Calculated properties

ωB97M-V//ωB97X-D3(BJ) gives the gas-phase dissociative ionization e⁻ + SiH3(iPr-amd) → SiH2(iPr-amd)⁺ + H + 2 e⁻ (iPr-amd: N,N'-diisopropylacetamidinato) (remark: not checked against measurements) a thermochemical reaction threshold ΔE(0 K) of 7.89 eV.
r²SCAN-D4//ωB97X-D3(BJ) gives the gas-phase dissociative ionization e⁻ + MoOCl(NEtMe) → MoOCl⁺ + NEtMe + 2 e⁻ (remark: not checked against measurements; a ground state's spin is unsure) a thermochemical reaction threshold ΔE(0 K) of 11.65 eV.
B2GP-PLYP-D3(BJ)//ωB97X-D3(BJ) predicts that dissociative electron attachment to gas-phase (SiF₃)₂O forming SiF₃⁻ and SiF₃O (parent molecule: hexafluorodisiloxane) (remark: not checked against measurements) has a thermochemical reaction threshold ΔE(0 K) of 4.13 eV.
B2GP-PLYP-D3(BJ)//ωB97X-D3(BJ) gives the gas-phase electron-impact dissociative ionization CF₃CH₂CHF₂ + e⁻ → CF₃CH₂⁺ (rearranged) + CHF₂ + 2e⁻ (parent molecule: 1,1,1,3,3-pentafluoropropane) (remark: this method's mean absolute error is over its lab check's limit) a thermochemical reaction threshold ΔE(0 K) of 12.92 eV.
r²SCAN-D4//ωB97X-D3(BJ) predicts that the gas-phase dissociative ionization e⁻ + Fe(OH)2 → Fe(OH)⁺ + OH + 2 e⁻ (remark: not checked against measurements) has a thermochemical reaction threshold ΔE(0 K) of 12.16 eV.
CCSD(T)//ωB97X-D3(BJ) gives the gas-phase dissociative ionization e⁻ + ReO2H → ReO2⁺ + H + 2 e⁻ (remark: not checked against measurements; a ground state's spin is unsure) a thermochemical reaction threshold ΔE(0 K) of 12.44 eV.
CCSD(T)//ωB97X-D3(BJ) predicts that the gas-phase dissociative ionization e⁻ + SnBrI2 → SnI2⁺ (rearranged) + Br + 2 e⁻ (remark: not checked against measurements) has a thermochemical reaction threshold ΔE(0 K) of 10.29 eV.
PBE0-D3(BJ)//ωB97X-D3(BJ) gives the gas-phase dissociative ionization e⁻ + Sn(OH)(dmap) → Sn(dmap) + OH⁺ + 2 e⁻ (dmap: 1-dimethylamino-2-propoxo) (remark: not checked against measurements) a thermochemical reaction threshold ΔE(0 K) of 16.94 eV.
ωB97M-V//ωB97X-D3(BJ) predicts that electron-impact ion-pair formation from gas-phase CoO(OH)₂ yielding CoO(OH)⁺ and OH⁻ (remark: not checked against measurements; unsure, as CCSD(T) disagrees; a ground state's spin is unsure; spin-contaminated) has a thermochemical reaction threshold ΔE(0 K) of 10.80 eV.
PBE0-D3(BJ)//ωB97X-D3(BJ) gives the gas-phase ion-pair formation e⁻ + B(SiH3)3 → B(SiH3)2⁺ + SiH3⁻ + e⁻ (remark: not checked against measurements) a thermochemical reaction threshold ΔE(0 K) of 9.45 eV.
ωB97M-V//ωB97X-D3(BJ) predicts that the gas-phase dissociative electron attachment e⁻ + BeH2 → BeH + H⁻ (remark: not checked against measurements) has a thermochemical reaction threshold ΔE(0 K) of 3.35 eV.
PBE0-D3(BJ)//ωB97X-D3(BJ) predicts that the reaction Hf(NCO)₂(g) + e⁻ → Hf(NCO)⁺(g) + NCO(g) + 2e⁻ (remark: not checked against measurements) has a thermochemical reaction threshold ΔE(0 K) of 12.02 eV.